DFT results

crystal; system; theory; remark; ε(+2/+1) − E_VBM, ZnO [eV]; ε(+1/0) − E_VBM, ZnO [eV]; ε(0/-1) − E_VBM, ZnO [eV]
an O vacancy with added N near the interface of amorphous Al2O3 on ZnO(11-20); 0.5 Å into the ZnO from interface 1; HISS; "one site in one model; a metastable level in HSE06; the same calculation in HSE06 missed its lab check"; 1.38; 1.44; 1.61